Simulation summary

Calculations on an unsupported (111) nanosheet comprising 3 cationic layers of orthorhombic Pca21-HfO₂ (polar axis c, with 1 × (F⁻ added on the positive face and O replaced by F on the negative face) per 45 Å² cell) with r²SCAN+rVV10 (remark: not checked against measurements) yield a mean bond length of F bound to 1 cation (at the polarization's positive face) of 1.94 Å, a mean Bader charge of F bound to 1 cation (at the polarization's positive face) of -0.73 e, a mean bond length of O bound to 2 cations (at the polarization's positive face) of 1.99 Å, a mean Bader charge of O bound to 2 cations (at the polarization's positive face) of -1.25 e, a mean bond length of O bound to 3 cations (at the polarization's positive face) of 2.15 Å and a mean Bader charge of O bound to 3 cations (at the polarization's positive face) of -1.33 e.
Calculations on a free-standing (111) film of 5 cation layers cut from polar orthorhombic (Pca21) ZrO2 (polar axis c, with 4 HF taken up on each face per 46 Å² cell) with r²SCAN+rVV10 (remark: not checked against measurements) yield a mean bond length of F bound to 1 cation (at the polarization's negative face) of 1.97 Å, a mean Bader charge of F bound to 1 cation (at the polarization's negative face) of -0.73 e, a mean bond length of F bound to 2 cations (at the polarization's negative face) of 2.13 Å, a mean Bader charge of F bound to 2 cations (at the polarization's negative face) of -0.77 e, a mean bond length of O bound to 3 cations (at the polarization's negative face) of 2.11 Å and a mean Bader charge of O bound to 3 cations (at the polarization's negative face) of -1.31 e.
With r²SCAN+rVV10, we obtain for a freestanding Hf₀.₅Zr₀.₅O₂ membrane with (111) faces and 5 cation layers, derived from the monoclinic P21/c polymorph (Hf and Zr in alternate planes, with 4 HF taken up on each face per 49 Å² cell) (remark: not checked against measurements; sensitive to the arrangement of H) a mean bond length of F bound to 1 cation (at the face with the higher vacuum level) of 1.98 Å, a mean Bader charge of F bound to 1 cation (at the face with the higher vacuum level) of -0.74 e, a mean bond length of F bound to 2 cations (at the face with the higher vacuum level) of 2.09 Å, a mean Bader charge of F bound to 2 cations (at the face with the higher vacuum level) of -0.76 e, a mean bond length of O bound to 3 cations (at the face with the higher vacuum level) of 2.08 Å and a mean Bader charge of O bound to 3 cations (at the face with the higher vacuum level) of -1.30 e.